Simulation summary

PBEsol+D3(BJ) run on Sr₅BiPO₂ (Cm, monoclinic) (remark: doubtful: it includes the strain energy of another functional's geometry) finished: formation energy = -1.9 eV per atom
r²SCAN run on In₆P₄AsSb (P3m1, trigonal), -3% biaxial strain in (0001), no Poisson relaxation finished: average nearest-neighbor distance = 2.553 Å, smallest first-neighbour distance of indium = 2.529 Å, maximum distance from In to its first-shell neighbors = 2.786 Å
SCAN+rVV10 run on Ta₆ZrRu (I4/mmm, tetragonal), at the lattice parameters of Ta₆VRu finished: mean density of states in a window of roughly ±0.2 eV centred on E_F = 0.879 states/eV per atom
HSE06 run on Sc₂TaN₃O (Immm, orthorhombic) finished: minimum optical phonon frequency ω_min at the Γ point (imaginary modes negative) = -292.7 cm-1
DD-r2SCANH run on Sr₂Sc₂O₅ (P4/mmm, tetragonal), -2.25% biaxial strain in (100), no Poisson relaxation finished: calculated min. direct gap = 4.580 eV
PBEsol run on In₄Al₂P₅As (P3m1, trigonal), +1.6% biaxial strain in (0001), no Poisson relaxation finished: conduction-band effective mass = 0.07 m0
r²SCAN run on SrNa₂S₂ (P3̄m1, trigonal) finished: conduction-band effective mass = 0.30 m0
DD-r2SCANH run on β-SrGeP₂O₈ finished: calculated band gap = 8.5 eV